Calculated properties

Within MACE-MPA-0 (machine-learned potential), Si2GeO6 in C222 (remark: doubtful: the cell and its end members may not have kept one structure) is found to have an energy relative to the composition-weighted average of SiO2 and GeO2 in their P6422 forms of 4.014 meV per atom.